Simulation summary

With PBEsol ΔSCF on r²SCAN+rVV10 geometries, we obtain for an Al atom (bonded to C and 2 Cl, and to 3 O of the surface) of intact adsorbed AlMeCl2 on pristine α-Al₂O₃(0001) (surface coverage 0.73 nm⁻²) (remark: its lab check passed, but had no case like this) a ΔBE(Al 2p3/2) vs. the substrate peak of 1.57 eV.